First-principles data

crystal	space group	theory	result
Na2SnTeS4	I-4	r2SCAN+rVV10	hole mass (in the ab plane) 4.5 m_e; hole mass (along c) 12 m_e
orthorhombic ordered In0.5Al0.5Cl2	Pnma	r2SCAN+rVV10	hole mass (along a) 1.1 m_e; hole mass (along b) 4.0 m_e; hole mass (along c) 4.1 m_e
YTaO4	P21/c	DFT (r2SCAN)	hole mass (along b) 2.0 m_e; hole mass (at 2° from a) 4.7 m_e; hole mass (at 2° from the normal to the ab plane) 8.8 m_e
monoclinic RbTlPuSe3	P2_1/m	r2SCAN+rVV10	hole mass (at 4° from [101]) 2.7 m_e; hole mass (along b) 3.7 m_e; hole mass (at 16° from [10−1]) 20 m_e
monoclinic CaVSi2O6	C2/c	r2SCAN+U	hole mass (at 12° from a) 32 m_e; hole mass (along b) 41 m_e
monoclinic ordered Cs1.5Rb0.5TcO4	C2/m	DFT (r2SCAN)	hole mass (along b) 6.2 m_e; hole mass (along a) 8.6 m_e; hole mass (along c) 44 m_e
tetragonal AgGaAl4S8	P-42m	DFT (r2SCAN)	hole mass (in the ab plane) 0.88 m_e
tetragonal GaTiSbO6	P4_2nm	DFT (r2SCAN)	hole mass (in the ab plane) 1.5 m_e; hole mass (along c) 2.0 m_e
AgCoS2	R3m	DFT (r2SCAN)	hole mass (in the ab plane) 3.4 m_e; hole mass (along c) 1.3 m_e
triclinic C28H36S2	P-1	r2SCAN+rVV10	hole mass (along a) 1.5 m_e; hole mass (at 8° from b) 38 m_e
La2CoGaO6	R-3	r2SCAN+U	hole mass (in the ab plane) 4.9 m_e; hole mass (along c) 2.9 m_e
Ba2La2Si4O13	P-1	DFT (r2SCAN)	hole mass (at 11° from [101]) 13 m_e; hole mass (at 27° from [10−1]) 20 m_e; hole mass (at 18° from the normal to the ac plane) 40 m_e
orthorhombic Sn4OS3	Pmn2_1	r2SCAN+rVV10	hole mass (along c) 0.28 m_e; hole mass (along b) 0.59 m_e; hole mass (along a) 1.6 m_e
LaOS	I4/mmm	DFT (r2SCAN)	hole mass (in the ab plane) 1.0 m_e; hole mass (along c) 1.1 m_e
monoclinic KSnCl2F	P2_1/m	r2SCAN+rVV10	hole mass (along b) 1.0 m_e; hole mass (at 6° from [10−1]) 3.5 m_e; hole mass (at 10° from [101]) 6.1 m_e
monoclinic YCmCl6	C2	r2SCAN+rVV10	hole mass (at 11° from the normal to the ab plane) 1.3 m_e; hole mass (along b) 4.3 m_e; hole mass (at 11° from a) 5.1 m_e